DFT results

| Crystal | Symmetry | Functional | Remark | Result |
|---|---|---|---|---|
| ordered Mg0.5Cd0.5Sc | P4/mmm | HSE06 | - | elastic Debye temperature 313.8 K |
| FePt2Sb | I4/mmm | r2SCAN | - | formation energy -0.09 eV per atom |
| V4Cr | I4/m | r2SCAN | without LO-TO splitting | highest zone-center phonon 281 cm⁻¹ |
| LaAlTa2O8 | Imm2 | PBEsol | - | hole mass (harmonic mean over directions) 1.279 m_e; shear modulus (Hill average) 45.93 GPa; Young's modulus (Hill average) 125.2 GPa; Poisson's ratio (Hill average) 0.363; longitudinal speed of sound in a polycrystal 5.541 km/s |
| CsLi2Cl2I | P2_1/m | evGW@r2SCAN | - | theoretical band gap 8.08 eV |
| ZnScSe2 | R-3m | HSE06 | - | volume 20.7 Å³ per atom |
| Au2Pb2BiSb | P-4m2 | SCAN | - | theoretical band gap 0.00 eV |
| MgPd2Cu | Fm-3m | HISS+SOC | - | density of states within about 0.2 eV of the Fermi level 0.122 states/eV per atom; shear modulus (Hill average) 59.87 GPa; Young's modulus (Hill average) 154.5 GPa; elastic constant C11 171.6 GPa; elastic constant C12 98.46 GPa; elastic constant C44 83.30 GPa |